formula; space group; functional; calculated electronic band gap [eV]
KCaCl3 (potassium calcium chloride); #161; DD-r2SCANH; 8.95
Li2ZrWO6 (lithium zirconium tungsten oxide); #146; HSE06 hybrid DFT; 4.73